Calculated properties

Calculations on NdLaBr4 (C2/m) with DFT-LDA (remark: doubtful) yield a density of states within about 0.2 eV of the Fermi level of 1.988 states/eV per atom and a spin polarisation near the Fermi level of 83.04 %. With GGA-PBEsol, we obtain for CoNiGeSi(001) (P21) (9.2 Å slab) a density of states within about 0.2 eV of the Fermi level of 0.483 states/eV per atom. With DFT-LDA, we obtain for AuAgAl(11-20) (R3m) (5.9 Å slab) a density of states within about 0.2 eV of the Fermi level of 0.302 states/eV per atom. Calculations on rocksalt HfN(001) (Fm-3m) (11.4 Å slab) with GGA-PBE yield a density of states within about 0.2 eV of the Fermi level of 0.307 states/eV per atom. Calculations on Ni(001) (10.5 Å slab) with DFT-LDA yield a density of states within about 0.2 eV of the Fermi level of 1.812 states/eV per atom, a spin polarisation near the Fermi level of -79.08 % and a largest spin moment on one atom of 0.729 μB. Calculations on an ultrathin sheet of ZrSeTe (P3m1) (layer count 1) with DFT-LDA yield a density of states within about 0.2 eV of the Fermi level of 0.274 states/eV per atom. With GGA-PBEsol, we obtain for CsCl-type FeRh(110) (12.8 Å slab) a density of states within about 0.2 eV of the Fermi level of 0.921 states/eV per atom, a spin polarisation near the Fermi level of -70.38 % and a largest spin moment on one atom of 3.242 μB. Calculations on the (110) surface of MnNi2 (I4/mmm) (5.6 Å film) with GGA-PBE (remark: doubtful) yield a density of states within about 0.2 eV of the Fermi level of 1.041 states/eV per atom and a spin polarisation near the Fermi level of -30.94 %.